crystal & space group & system & method & result \\
\hline
In6IrO12 & R-3 & - & r2SCAN & iridium electric field gradient (V$_{zz}$) 5.45 ×10²¹ V/m²; Ir quadrupolar asymmetry parameter η$_Q$ 0.03 \\
Sc4Ir2CuZn & R-3m & - & r2SCAN & iridium electric field gradient (V$_{zz}$) 0.08 ×10²¹ V/m²; Ir quadrupolar asymmetry parameter η$_Q$ 0.00; absolute value of the nuclear quadrupole coupling constant of iridium 1.52 MHz; highest nuclear quadrupole resonance frequency of iridium 0.759 MHz \\
Nb$_2$NiS$_4$Se$_2$ & C2/m & hole carriers & HSE06 + SOC & Seebeck coefficient α for a doping density of 1e+21/cm³ at 900 K -1 μV K⁻¹ \\
Cd$_3$Se$_4$TeZn$_2$ & Imm2 & - & HSE06 + SOC & relaxation-time-normalized electrical conductivity of the undoped crystal parallel to the a axis at 600 K 4.3e-05 ×10¹⁸ per Ω m s; b-axis electrical conductivity per relaxation time σ/τ of the undoped material at 600 K 2.7e-05 ×10¹⁸ per Ω m s; ratio of c-axis electrical conductivity to relaxation time at 600 K without doping 2.9e-05 ×10¹⁸ per Ω m s \\
Al$_5$Co$_4$Rh & P4/mmm & - & r2SCAN & T$_{CW}$ -46 K \\
CoHf$_2$Rh & P4/mmm & - & r2SCAN + SOC & magnetocrystalline anisotropy constant -0.62 MJ/m³; magnetic anisotropy energy (MAE) -0.26 meV per magnetic atom \\
AlCu$_2$Zr$_3$ & P4/mmm & - & r2SCAN & ratio of bulk to shear moduli (K/G) 2.86 \\
AlCr$_4$CuTe$_8$ & F$\bar{4}$3m & - & r2SCAN + SOC & orbital magnetic moment of chromium with spins along c 0.021 Bohr magnetons; m$_{orb}$(Cr) for M ∥ a 0.021 Bohr magnetons \\
CoCr & Pm$\bar{3}$m & - & r2SCAN & formation energy 0.18 eV atom⁻¹ \\
cubic AlAs (100) on cubic C (100) & - & - & r2SCAN+rVV10 with HSE06 band edges & VBO (AlAs − C) 0.19 eV; CBO (AlAs − C) -3.14 eV \\
HfSiTe (hafnium silicon telluride) & P4/nmm & hole carriers & HSE06 + SOC & Seebeck coefficient α for a doping density of 1e+18/cm³ at 300 K -1 μV K⁻¹; Seebeck coefficient α for a doping density of 1e+19/cm³ at 300 K -1 μV K⁻¹ \\
AuCuLa$_2$ & Pmn2$_1$ & - & r2SCAN & absolute value of the nuclear quadrupole coupling constant of gold 305 MHz; highest nuclear quadrupole resonance frequency of gold 156 MHz \\